We ran transition-state theory on r²SCAN+rVV10 (no better than guessing on published processes) on the initial uptake of bis(cyclopentadienyl)dimethylhafnium with no inhibitor on clean Cu(111) vs. AlN(0001) with 75% of the top-layer Al atoms capped by NH2 and the other 25% by NH3 (gas-phase precursor at a pressure of 10 Pa) (remark: this method missed its lab check on sticking probabilities; first steps on ideal surfaces, not a film's selectivity; the limits are for a further step that takes 1 s or no time; this approach missed its lab check on selectivity; uptake on AlN is rough; uptake on Cu(111) may be too high) and found that its minimum log10 ratio of the uptake rate on Cu(111) to that on AlN at 150 °C is 17.7, its minimum log10 ratio of the uptake rate on Cu(111) to that on AlN at 250 °C is 12.9, its minimum log10 ratio of the uptake rate on Cu(111) to that on AlN at 350 °C is 10.7, its upper bound for the uptake rate on Cu(111) relative to that on AlN, as log10, at 150 °C is 22.4, its upper bound for the uptake rate on Cu(111) relative to that on AlN, as log10, at 250 °C is 18.0 and its upper bound for the uptake rate on Cu(111) relative to that on AlN, as log10, at 350 °C is 15.0.